{"compound": "monoclinic hafnium oxide", "system": "Si on the Hf site next to an interstitial Cu atom, charge +3, atom: Si with 5 O at 1.65 to 1.86 Å and 1 Cu at 2.55 Å, part of the defect", "method": "HSE06 ΔSCF on r²SCAN geometries", "remark": "such values missed their lab check; the frozen core may make Si's shifts 10 to 20% too large", "core-level Si 2p binding-energy shift (relative to Si on Hf's site at charge 0) [eV]": 0.96}
{"compound": "an O vacancy with added NH near the interface of orthorhombic Hf0.5Zr0.5O2(100) on amorphous SiO2", "system": "0.3 Å into the orthorhombic Hf0.5Zr0.5O2 from interface 1", "method": "HSE06", "remark": "one site in one model; the passivant doesn't stay bonded at the defect; includes a wider rearrangement of the stack; its depth differs with its charge; this method missed its lab check", "transition level above valence band of orthorhombic Hf0.5Zr0.5O2 (+6/+5) [eV]": 0.50}
{"compound": "Y/W co-doped tetragonal HfO₂ (P42/nmc) with 6.25% Y and 3.12% W on the cation sites", "system": "cell and ions relaxed to zero stress, single Hf₂₉Y₂WO₆₄ SQS cell", "method": "r2SCAN", "remark": "the same calculation in r2SCAN+rVV10 missed its lab check; the tetragonal cell is distorted, and is tetragonal only on average; functionals disagree widely", "mean static permittivity (at fixed strain)": 56.5, "lowest principal static permittivity (at fixed strain)": 20.1, "middle principal static permittivity (at fixed strain)": 55.4, "highest principal static permittivity (at fixed strain)": 94.1}
{"compound": "protolytic elimination of HCl from SiHCl₂I + HI to form SiHClI₂ in the gas phase", "method": "transition-state theory with Eckart tunneling on PW6B95-D3(BJ)//ωB97X-D3(BJ)", "remark": "the same calculation in ωB97M-V missed its lab check on rates", "log10 of the rate constant in cm³ molecule⁻¹ s⁻¹ (100 °C, high-pressure limit)": -35.3, "log10 of the rate constant in cm³ molecule⁻¹ s⁻¹ (200 °C, high-pressure limit)": -30.6, "log10 of the rate constant in cm³ molecule⁻¹ s⁻¹ (300 °C, high-pressure limit)": -27.6, "log10 of the rate constant in cm³ molecule⁻¹ s⁻¹ (400 °C, high-pressure limit)": -25.4}
{"compound": "non-crystalline Al₂O₃ layer over a non-crystalline InGaZn₄O₇ underlayer", "system": "In atom (bonded to 5 O at 2.05 to 2.15 Å; 2.3 Å from the defect's centre; 2.1 Å into the amorphous InGaZn4O7 from the interface) at an O vacancy (charge +2; 1.4 Å into the amorphous InGaZn4O7 from the interface) in a stack", "method": "r²SCAN ΔSCF on HSE06 geometries", "remark": "atoms' shifts narrowly missed their lab check; one small model of the interface", "core-level In 3d binding-energy shift (relative to the same atom without the defect) [eV]": 0.65}
{"compound": "4H-silicon carbide", "space_group": "P6₃mc", "system": "F on the C site next to vanadium on the Si site, 4H polytype, charge -1, spin 3/2, on the hexagonal site of Si and the quasi-cubic site of C, about Cs symmetry, nucleus: Si with 4 C at 1.84 to 1.91 Å, 3.08 Å from the atom with the most spin, mean of 2 alike", "method": "HSE06", "net spin on the atom (in its Voronoi cell) [electrons]": 0.029, "net s spin on the atom (in its PAW sphere) [electrons]": 0.004, "net p spin on the atom (in its PAW sphere) [electrons]": 0.003, "net d spin on the atom (in its PAW sphere) [electrons]": 0.004}
{"compound": "the aqueous oxidation of the Si-H bond of Si(SiH3)(CH3)(OH)-H (a cluster model of silicon with carbon) by peracetic acid", "system": "3 further explicit waters, etchant at 1 mol/L, multistep oxidation", "method": "ωB97M-V/SMD//B3LYP-D4", "remark": "this method missed its lab check", "log10 of the Eyring rate per bond in s⁻¹ (25 °C, 1 mol/L of etchant)": -6.3, "log10 of the second-order Eyring rate constant per bond in L mol⁻¹ s⁻¹ (25 °C, dilute limit)": -6.3}
{"compound": "amorphous indium-gallium oxide (2:1 In:Ga)", "system": "O atom (bonded to 3 In and 1 Ga; 3.85 Å from the defect) at an O vacancy holding two H (charge +2; as one H on metal and a hydroxyl; the missing O was bonded to 4 In; nearest metals In at 2.1 Å, In at 2.2 Å, In at 2.5 Å, In at 2.6 Å and Ga at 3.6 Å)", "method": "r2SCAN", "remark": "such values missed their lab check; a learned potential made the glass", "quadrupole coupling C_Q of ¹⁷O [MHz]": -3.07, "field-gradient asymmetry η": 0.85}
{"compound": "CH₃OH on the (111) face of rhodium precovered by N,N′-dimethylacetamidinate at 2.5 per nm²", "system": "1.57 nm² cell, Me-amd: N,N'-dimethylacetamidinate", "method": "rev-vdW-DF2", "remark": "this method missed its lab check on clean surfaces", "adsorption energy (negative if bound) [eV]": -0.74}
{"compound": "amorphous gallium-zinc oxide (1:2 Ga:Zn)", "system": "O atom (bonded to 1 Ga and 3 Zn; 3.53 Å from the defect) at an O vacancy holding two H (charge +2; as one H on metal and a hydroxyl; the missing O was bonded to 1 Ga and 3 Zn; nearest metals Zn at 1.7 Å, Zn at 2.0 Å, Zn at 2.9 Å, Ga at 3.0 Å and Zn at 3.1 Å)", "method": "LAK on r²SCAN geometries", "remark": "such values missed their lab check; a learned potential made the glass; includes a lasting rearrangement of the glass; the sign means little, as η is near 1", "quadrupole coupling C_Q of ¹⁷O [MHz]": -1.93}
{"compound": "the aqueous cleavage of the Ge-Si bond of GeH3-SiH3 (a cluster model of SiGe) by HF2⁻ with NH4⁺", "system": "3 further explicit waters, etchant at 1 mol/L, its parts already together, direct path with no adduct", "method": "PBE0-D3(BJ)/SMD//B3LYP-D4", "remark": "this method missed its lab check; the change with temperature is unreliable; ωB97M-V's barriers for Ge and SiGe are far above those from measured etch rates", "log10 of the Eyring rate per bond in s⁻¹ (80 °C, 1 mol/L of preassociated etchant)": -12.4}
{"compound": "monoclinic P21/c HfO₂ with 12.5% cation-site Y doping and 3.12% of O sites vacant for charge compensation", "system": "on a (001) polar-phase template at -2% epitaxial strain, in its own energetically favored orientation, one Hf₂₈Y₄O₆₂ quasirandom configuration", "method": "HSE06 on r²SCAN+rVV10 geometries", "remark": "not checked against measurements", "computed band gap (counting any defect levels) [eV]": 5.4}
{"compound": "gallium nitride", "system": "Sc on the Ga site next to an interstitial H atom, charge +1, atom: Ga with 4 N at 1.91 to 2.05 Å, 2.1 Å from the defect", "method": "HSE06 ΔSCF on r²SCAN geometries", "remark": "such values missed their lab check, which had only other elements", "core-level Ga 2p binding-energy shift (relative to the perfect crystal) [eV]": 0.82}
{"compound": "a-In–Ga–Zn–O with cation ratio In:Ga:Zn = 3:1:1", "system": "O atom (bonded to 2 In, 1 Ga and 1 Zn; 3.30 Å from the defect) at an O vacancy holding two H (charge +2; as one H on metal and a hydroxyl; the missing O was bonded to 1 In and 2 Ga; nearest metals Ga at 1.9 Å, Ga at 2.2 Å, In at 2.8 Å, In at 3.4 Å and In at 3.5 Å)", "method": "r2SCAN", "remark": "such values missed their lab check; a learned potential made the glass", "quadrupole coupling C_Q of ¹⁷O [MHz]": -2.09, "field-gradient asymmetry η": 0.80}
{"compound": "(2×1) Si₀.₅Ge₀.₅(100) with one chlorine atom chemisorbed on each atom of the surface dimers", "system": "etch step (*Ge)(*Si)GeCl2 → the surface without it + GeCl2(g) (GeCl2 leaving; once the site has reacted with 1 HCl), at the Ge that starts bonded to Cl at 2.17, Cl at 2.18, Si at 2.41 and Ge at 2.45 Å, whose 2.41 Å bond breaks, whose 2.45 Å bond breaks, 1.22 nm² cell", "method": "HSE06-D3(BJ)//r²SCAN+rVV10", "remark": "r2SCAN+rVV10 missed its lab check on desorption; includes the strain of a crowded layer; one random arrangement of the alloy", "reaction energy (to the separated products) [eV]": 2.21, "desorption energy of the gaseous product [eV]": 0.76}
{"compound": "tungsten", "space_group": "Im3̄m", "system": "iridium atoms randomly occupying tungsten lattice sites, concentration of 3.0 per 100 host sites", "method": "PBEsol", "shortest distance from Ir to the nearest Ir [Å]": 2.91, "shortest distance from Ir to the nearest W [Å]": 2.64, "shortest distance from W to the nearest W [Å]": 2.65}
{"compound": "W on Hf's site near the interface of amorphous HfO2 on monolayer WS2", "system": "2.2 Å into the amorphous HfO2 from interface 1, at a site bonded to 7 O", "method": "HSE06+D3(BJ)", "remark": "one site in one model; not converged with the cell's size; its depth differs with its charge; this method missed its lab check", "vertical level above valence band of monolayer WS2 (charge +1 to +2) [eV]": 0.65, "relaxation energy after the vertical transition (charge +1 to +2) [eV]": 1.11, "mass-weighted displacement ΔQ between the charge states (+2/+1) [amu^½ Å]": 3.2}
{"compound": "the reaction AlClI2* → AlI2* + Cl* on Al/Cu-terminated η2-CuAl(001) (axes b < c < a)", "method": "r²SCAN+rVV10//rev-vdW-DF2", "remark": "this method puts whole depositions too far uphill", "reaction energy (each species adsorbed separately) [eV]": 0.11}
{"compound": "hydroxylated monoclinic ZrO2(-111), with 4.5 bridging OH per nm²", "system": "reaction O-H* + Zr(OMe)4 → O-Zr(OMe)3* + MeOH (first ligand exchange), 1.33 nm² cell", "method": "transition-state theory on rev-vdW-DF2//r²SCAN+rVV10", "remark": "r2SCAN+rVV10 missed its lab check on barriers; the products lie above the transition state", "log10 of the rate constant of crossing the barrier in s⁻¹ (from the adsorbed state, 100 °C)": 4.6, "log10 of the rate constant of crossing the barrier in s⁻¹ (from the adsorbed state, 200 °C)": 6.1, "log10 of the rate constant of crossing the barrier in s⁻¹ (from the adsorbed state, 300 °C)": 7.1, "log10 of the rate constant of crossing the barrier in s⁻¹ (from the adsorbed state, 400 °C)": 7.8}
{"compound": "magnesium oxide", "system": "Ga on the Mg site next to Na on the Mg site, most stable geometry for each charge state", "method": "HSE06", "remark": "the pair may not be bound; not checked against measurements", "transition level above the valence band top at a hydrostatic volume change of -1.5% (0/-2) [eV]": 6.198, "transition level above the valence band top at a hydrostatic volume change of +1.5% (0/-2) [eV]": 5.915, "transition level above the valence band top at -2% biaxial strain in the (001) plane in the most favourable orientation (0/-2) [eV]": 6.274, "transition level above the valence band top at +2% biaxial strain in the (001) plane in the most favourable orientation (0/-2) [eV]": 5.781, "transition level above the valence band top at -1% strain under uniaxial stress along [110] in the most favourable orientation (0/-2) [eV]": 6.080, "transition level above the valence band top at +1% strain under uniaxial stress along [110] in the most favourable orientation (0/-2) [eV]": 5.942}
{"compound": "amorphous In-Ga-Zn oxide (In:Ga:Zn = 3:2:1)", "system": "Zn atom (bonded to 4 O; 3.90 Å from the defect) at an O vacancy holding one H (charge -1; as H on metal; the missing O was bonded to 1 In, 1 Ga and 1 Zn; nearest metals Zn at 1.9 Å, Ga at 1.9 Å, In at 2.2 Å, Ga at 3.2 Å and In at 3.7 Å)", "method": "r2SCAN", "remark": "not checked against measurements; a learned potential made the glass; metals trap two of the electrons, and in HSE06 such forms are almost never as stable as charge +1; without the cell's charged background, about 0.2 eV higher per unit of positive charge; with the core hole its sign may differ", "initial-state Zn 1s binding-energy shift (relative to its element's mean in the defect-free film) [eV]": 0.00, "initial-state Zn 1s binding-energy shift (relative to the same atom without the defect) [eV]": -0.22}
{"compound": "ordered Hf₀.₅Zr₀.₅O₂", "space_group": "Pc", "system": "Ga on the Hf site next to Sc on the Hf site, polar orthorhombic phase, Hf and Zr in alternate (001) planes, charge -1, spin 1/2, about C1 symmetry, nucleus: Zr with 7 O at 2.02 to 2.34 Å, 2.34 Å from the atom with the most spin", "method": "DD-PBE0 on HSE06 geometries", "remark": "this charge is never the stable one", "quadrupole coupling eQVzz/h of ⁹¹Zr [MHz]": -44.8, "net spin on the atom (in its Voronoi cell) [electrons]": -0.007}
{"compound": "V_O+NH defect near the interface of a-HfO₂ on single-layer WSe₂", "system": "2.0 Å deep in a-HfO₂, measured from interface 1", "method": "HISS", "remark": "one site in one model; the defect moves or rebonds away from this site; includes a wider rearrangement of the stack; a lower structure may be missing; not checked against measurements", "passivation reaction energy (negative if exothermic) exchanging atoms with N2 molecules and H2 molecules (Fermi level at mid-gap of monolayer WSe2) [eV]": -1.95, "passivation reaction energy (negative if exothermic) from NH3, releasing H2 (Fermi level at mid-gap of monolayer WSe2) [eV]": -0.72}
{"compound": "monoclinic (P21/c) ZrO2 with Sr on 6.25% of the cation sites and Nb on 12.5% of the cation sites", "system": "stress-free, one quasi-random Zr26Nb4Sr2O64 cell", "method": "r2SCAN", "remark": "not checked against measurements", "computed band gap (counting any defect levels) [eV]": 3.5}
{"compound": "the reaction CO2* → CO* + O* on Al-terminated Ni2Al3(10-11)", "method": "optB88-vdW//rev-vdW-DF2", "remark": "not checked against measurements", "reaction energy (each species adsorbed separately) [eV]": -1.02}
{"compound": "hydroxylated α-Al₂O₃(0001) surface with 15.3 bridging OH groups per nm²", "system": "band of the Hf-O stretch of OH bonded to Hf (one mode per cell) at the reacting site after the step O-H* + O-Hf(OH)3* → (O)2Hf(OH)2* + H2O (earlier: HfCl4 binds at O-H and loses Cl as HCl, then H2O replaces the grafted group's Cl with OH, releasing HCl (three times)), A_cell = 1.4 nm²", "method": "rev-vdW-DF2", "remark": "the product may have lower forms", "mean length of the stretching bonds [Å]": 1.977}
{"compound": "vitreous CaMgSi₂O₆", "system": "reaction Ca-O + H2 → Ca-H + H-O of one molecule with one Ca-O bond, lowest identified by screening such bonds", "method": "r²SCAN+rVV10", "remark": "this method missed its lab check on reaction energies; a learned potential made the glass; the search is unsure in glasses with a metal", "reaction energy (from the free gas and the empty glass, negative if favourable) [eV]": 0.69}
{"compound": "V_O defect in the interface region of SiO₂ on Si(111)", "system": "within a-SiO₂, 3.3 Å beyond interface 1, first shell of 2 Si", "method": "HSE06", "remark": "one site in one model", "net spin moment (charge state 0) [μB]": 0.00, "shortest distance across the vacancy, Si-Si (charge state 0) [Å]": 2.38}
{"compound": "the aqueous equilibrium [Pt(H2O)4]²⁺ + I⁻ ⇌ [PtI(H2O)3]⁺ + H2O", "method": "LC-ωPBE-D3(BJ)/SMD//B3LYP-D4 with no outer waters", "remark": "the same calculation in ωB97M-V/SMD missed its lab check; the method's mean absolute error on like measurements is 10.4 log units", "log10 of the binding constant at 25 °C": 15.0}
{"compound": "amorphous In-Ga-Zn oxide (In:Ga:Zn = 2:3:1)", "system": "O atom (neighbours Ga at 1.87 Å (which has 4 O), In at 2.20 Å (6 O), Zn at 2.22 Å (5 O), In at 2.24 Å (6 O)), defect-free, quenched sample 7, 1 eV broadening, energy scale calibrated to ZnO's measured peak", "method": "r²SCAN with a full core hole", "remark": "not checked against measurements; a learned potential made the glass", "peak cross-section of the O K-edge absorption (1st of 5 peaks) [Mb]": 1.06, "peak cross-section of the O K-edge absorption (2nd of 5 peaks) [Mb]": 0.95, "peak cross-section of the O K-edge absorption (3rd of 5 peaks) [Mb]": 0.70, "peak cross-section of the O K-edge absorption (4th of 5 peaks) [Mb]": 0.80, "peak cross-section of the O K-edge absorption (5th of 5 peaks) [Mb]": 0.35}
{"compound": "carbon", "space_group": "Fd3̄m", "system": "Mg substitutional next to a native C interstitial, charge -2, C1 but nearly Cs symmetry, local vibrational mode: the 2nd highest of 2 found about its light atoms, mostly of atoms other than the defect's C", "method": "HSE06 at r²SCAN's lattice", "remark": "the defect has a further local mode, which wasn't calculated", "harmonic wavenumber [cm-1]": 1482}
{"compound": "(101)-oriented alpha-cristobalite SiO₂ with 4.9 Q3 Si-OH surface sites per nm²", "system": "band of the twist of CH2 bonded to two C (mixed with the rock of CH2 bonded to C and N; the lower in wavenumber of 2 such; one mode per cell) at the reacting site after the step O-H* + SiMe3(NC4H8) → O-SiMe2(NC4H8)* + CH4, A_cell = 1.6 nm²", "method": "rev-vdW-DF2", "remark": "not checked against measurements; the product may have lower forms", "infrared intensity (per cell, field normal to the surface) [km/mol]": 0.2}